{"formula": "TiPtSi", "sg": "P6₃mc, hexagonal", "case": "on the lattice of TiCoSi", "xc": "HSEsol", "calculated electronic band gap [eV]": 0.00}